DFT results

Formula, Case, Theory, Remark, "ΔE_ads, reactive, from the gas phase (exothermic < 0) [eV]"
"MeSO3H adsorbed on dried amorphous SiO2, with strained, exposed Si and 1.4 free OH per nm²", "coverage 0.69 per nm², reacted: split into CH3SO3 (on Si) and H (on O), 1 O-H bond opened", rev-vdW-DF2//r²SCAN+rVV10, "the same calculation in r2SCAN+rVV10 missed its lab check; one small patch, and a learned potential made the glass; the surface is metastable, as it has a lower form; other products may be lower", -2.72
"SF6 adsorbed on Si(100)-(2×1), with one F on each dimer atom", "coverage 0.85 per nm², reacted: split into SF4 (unbound) and 2 × F (on Si), 2 S-F bonds opened", r²SCAN+rVV10, not checked against measurements; other products may be lower, -4.11